Simulation summary

rhombohedral Hf₃Ti₃Te₄Se₂ (R32), 1/1 SL by revTPSS (remark: doubtful: it includes the strain energy of another functional's geometry) -> ΔE_f -0.88 eV/atom
orthorhombic ordered Cr₂FeAl₀.₅Ga₀.₅ (Pmmn), 2/2 SL by PBEsol -> mean density of states in a window of roughly ±0.4 eV centred on E_F 0.828 states/eV per atom
TaSe₂ (tantalum diselenide), free-standing 2D crystal by r2SCAN+rVV10 (remark: doubtful: it includes the strain energy of another functional's geometry) -> ΔE_f -0.82 eV/atom
cubic HfAuIn (F4̄3m) by HSE12 -> m_e* 0.31 m_0
hexagonal ordered RbZnAs₀.₅P₀.₅ (P6̄m2), 1/1 SL by PET-MAD-S 1.6+D3(BJ) (machine-learned potential) -> B_0 39 GPa
monoclinic Ru₂BiSb (P2₁/c), 2/2 SL by SevenNet-0 (machine-learned potential) -> G_VRH 26.79 GPa, Hill Young's modulus E_H 74.90 GPa, ν_VRH 0.398, longitudinal sound speed in the polycrystalline material 3.765 km s⁻¹, polycrystalline transverse sound velocity 1.549 km s⁻¹, elastic Debye temperature θ_D 192.9 K
tetragonal GdYIn₂Al₄ (P4/mmm), 1/1 SL by PBEsol -> crystal density 5.898 g cm⁻³, average nearest-neighbor distance 3.064 Å, a-axis length 4.378 Å, cell length c 8.575 Å, average nearest-neighbor distance around Y (CN = 12) 3.074 Å, average nearest-neighbor distance around Gd (CN = 12) 3.075 Å
cubic Cr₂As (Fm3̄m) by HSE06 (remark: not the ground state; doubtful: it includes the strain energy of another functional's geometry) -> ΔE_f 0.22 eV/atom
full-Heusler Fe₂TiGe by PET-OMat-S+D3(BJ) (machine-learned potential) -> ΔE_f -0.58 eV/atom
A15 Ti₃Au by BEEF-vdW -> mean density of states in a window of roughly ±0.4 eV centred on E_F 1.186 states/eV per atom
Nb2Cu (I4/mcm) by SevenNet-l3i5 (machine-learned potential) -> V/N 16.3 Å³/atom
monoclinic Co₂Ni₂In₂BiSb (Pm), 1/1 SL by r²SCAN -> ΔE_f 0.06 eV/atom
hexagonal LuHBr₂ (P6₃/mmc) by MS0 -> harmonic average of the effective mass of holes over crystal directions 1.239 m_0
orthorhombic ordered Mg₀.₅Zn₀.₅S₀.₂₅Se₀.₇₅ (Fmm2), 3/3 SL by HSE06 -> V/N 23.7 Å³/atom
PbZnSeTe, free-standing 2D crystal, bilayer, one layer rotated by 180°, Se at the hollow site by r2SCAN+D3(BJ) (remark: doubtful) -> CBM depth below vacuum 4.30 eV
CuAgAl2O4 (R-3m), 1 + 1 superlattice by MACE-MPA-0 (machine-learned potential) -> ΔE_f -2.15 eV/atom
orthorhombic Ta₄ReWMn₂ (Pmm2) by PBEsol -> V/N 15.1 Å³/atom
Cu3Al (Pmmn) by r²SCAN -> mean density of states in a window of roughly ±0.4 eV centred on E_F 0.293 states/eV per atom
cubic TaCo (Pm3̄m) by PBEsol (remark: not the ground state) -> mean density of states in a window of roughly ±0.4 eV centred on E_F 1.146 states/eV per atom, spin polarization near the Fermi level -8.29 %, largest local spin magnetic moment μ_spin 1.296 μ_B
trigonal ordered Al₀.₅Ga₀.₅N (P3m1), 2/2 SL by r²SCAN -> V/N 10.9 Å³/atom
orthorhombic AgNi (Cmmm) by WC -> mean density of states in a window of roughly ±0.4 eV centred on E_F 1.121 states/eV per atom, spin polarization near the Fermi level -49.68 %, largest local spin magnetic moment μ_spin 0.491 μ_B
CrB-type YGe (Cmcm) by r2SCAN-L -> mean density of states in a window of roughly ±0.4 eV centred on E_F 0.503 states/eV per atom
orthorhombic SnPbBiSbO₄Cl₂ (Amm2), 1/1 SL by MACE-MPA-0 (machine-learned potential) -> V/N 19.9 Å³/atom
tetragonal MnPtNi₆ (P4/mmm), 2/2 SL by r²SCAN -> mean density of states in a window of roughly ±0.4 eV centred on E_F 0.835 states/eV per atom, spin polarization near the Fermi level -56.26 %, largest local spin magnetic moment μ_spin 3.665 μ_B, element-resolved orbital moment for the most magnetic element 0.013 μ_B